Calculated properties

ScCsS₂ (P6₃/mmc), (112̄0)-oriented surface, 9.6-Å-thick slab; HSE06 hybrid DFT; calculated minimum direct band gap: 2.787 eV